Simulation summary

Sn on Ni's site in amorphous Ni50Zr50 (mean over sites) was studied in DFT (r2SCAN) (remark: not checked against measurements; a learned potential made the glass; only 2 sites gave a value; sites were chosen for an easy hop of the host's atom), where its migration barrier into a neighboring Ni vacancy equals 0.34 eV.